We ran LAK on r2SCAN geometries on C-doped AlSb (F-43m, 2.7×10²⁰ cm⁻³, 1.56% of Al sites substituted) (neutral dopants in a periodic supercell, lattice constants fixed at the undoped r2SCAN+rVV10 values, without SOC) (remark: not checked against measurements) and found that its computed mean energy of the majority-spin impurity band in the gap (above the valence band edge) is 0.61 eV, its computed bottom of the majority-spin impurity band in the gap (above the valence band edge) is 0.30 eV, its computed top of the majority-spin impurity band in the gap (above the valence band edge) is 0.69 eV, its filling of the majority-spin impurity band in the gap is 95 %, its share on C of the majority-spin impurity band in the gap is 16 % and its share on C's neighbors of the majority-spin impurity band in the gap is 49 %. When Si-doped AlP (F-43m, 7.6×10²⁰ cm⁻³, 3.12% of P sites substituted) (periodic impurity array (q = 0), undoped r2SCAN latt. params., site sym. -43m, w/o SOC) is calculated with LAK on r2SCAN geometries (remark: not checked against measurements; another form is close in energy, and other methods may prefer it; its carriers are neither clearly free nor bound; the valence band edge is ill-defined), the computed mean energy of the majority-spin impurity band in the gap (above the valence band edge) is 0.11 eV, the computed bottom of the majority-spin impurity band in the gap (above the valence band edge) is 0.00 eV, the computed top of the majority-spin impurity band in the gap (above the valence band edge) is 0.21 eV, the filling of the majority-spin impurity band in the gap is 99 %, the share on Si of the majority-spin impurity band in the gap is 17 % and the share on Si's neighbors of the majority-spin impurity band in the gap is 12 %.